Simulation summary

ordered Ga0.25Al0.75N (#160), 4 GPa; PET-OMAD-S (machine-learned potential); average volume per atom 10.5 Å³/atom
YTaGe (#129); vdW-DF3-opt2; average volume per atom 20.7 Å³/atom
Nb2Ni4Al3Ge3 (I4/mmm), at 5 GPa; r2SCAN+rVV10; average volume per atom 12.9 Å³/atom
ordered Hf0.5Zr0.5S1.5Te0.5 (#8); rVV10; average volume per atom 25.6 Å³/atom